Simulation summary

We ran r2SCAN+rVV10 and r2SCAN on CuAlP2Se6 in R3 and found that its frequency of the strongest IR mode is 250 cm^-1, its integrated intensity of the strongest infrared absorption band is 1228 km/mol, its infrared intensity sum is 2120 km/mol and its highest longitudinal-optic (LO) polar mode frequency is 486 cm^-1.
We ran r2SCAN on NaZnPO4 in P21/c and found that its frequency of the strongest IR mode is 1043 cm^-1, its integrated intensity of the strongest infrared absorption band is 874 km/mol, its infrared intensity sum is 3566 km/mol and its highest longitudinal-optic (LO) polar mode frequency is 1161 cm^-1.
When lead cobalt tungstate in C2/m is calculated with r2SCAN+U and HSE06, the frequency of the strongest IR mode is 565 cm^-1, the integrated intensity of the strongest infrared absorption band is 1285 km/mol, the infrared intensity sum is 12450 km/mol and the highest longitudinal-optic (LO) polar mode frequency is 694 cm^-1.
When Tb2OSeF2 in P6_3/m is calculated with r2SCAN, the frequency of the strongest IR mode is 450 cm^-1, the integrated intensity of the strongest infrared absorption band is 677 km/mol, the infrared intensity sum is 2906 km/mol and the highest longitudinal-optic (LO) polar mode frequency is 534 cm^-1.
We ran PBEsol+U on CuRuF6 in P-1 and found that its frequency of the strongest IR mode is 536 cm^-1, its integrated intensity of the strongest infrared absorption band is 723 km/mol, its infrared intensity sum is 2524 km/mol and its highest longitudinal-optic (LO) polar mode frequency is 695 cm^-1.
When Sm3Sb5O12 in I-43m is calculated with r2SCAN, the frequency of the strongest IR mode is 435 cm^-1, the integrated intensity of the strongest infrared absorption band is 6464 km/mol, the infrared intensity sum is 18056 km/mol and the highest longitudinal-optic (LO) polar mode frequency is 696 cm^-1.
We ran r2SCAN+U+rVV10 and HSE06 on Cs3Fe2Br9 in P63/mmc and found that its frequency of the strongest IR mode is 236 cm^-1, its integrated intensity of the strongest infrared absorption band is 594 km/mol, its infrared intensity sum is 1306 km/mol and its highest longitudinal-optic (LO) polar mode frequency is 256 cm^-1.
When monoclinic MnSb2S4 in C2/m is calculated with r2SCAN+rVV10 and PBEsol+U, the frequency of the strongest IR mode is 140 cm^-1, the integrated intensity of the strongest infrared absorption band is 971 km/mol, the infrared intensity sum is 4384 km/mol and the highest longitudinal-optic (LO) polar mode frequency is 335 cm^-1.
When Li2CuO2 in Immm is calculated with r2SCAN and HSE06, the frequency of the strongest IR mode is 471 cm^-1, the integrated intensity of the strongest infrared absorption band is 988 km/mol, the infrared intensity sum is 2374 km/mol and the highest longitudinal-optic (LO) polar mode frequency is 716 cm^-1.
We ran r2SCAN+U and HSE06 on Na2Co(HPO3)2 in P2_12_12_1 and found that its frequency of the strongest IR mode is 1078 cm^-1, its integrated intensity of the strongest infrared absorption band is 1342 km/mol, its infrared intensity sum is 6044 km/mol and its highest longitudinal-optic (LO) polar mode frequency is 2513 cm^-1.
When Zr3Pd4Bi2Sb2 in I-42m is calculated with r2SCAN, the frequency of the strongest IR mode is 190 cm^-1, the integrated intensity of the strongest infrared absorption band is 515 km/mol, the infrared intensity sum is 1582 km/mol and the highest longitudinal-optic (LO) polar mode frequency is 213 cm^-1.
We ran r2SCAN+U and HSE06 on SrCoRhO6 in P1 and found that its frequency of the strongest IR mode is 482 cm^-1, its integrated intensity of the strongest infrared absorption band is 3714 km/mol, its infrared intensity sum is 9192 km/mol and its highest longitudinal-optic (LO) polar mode frequency is 685 cm^-1.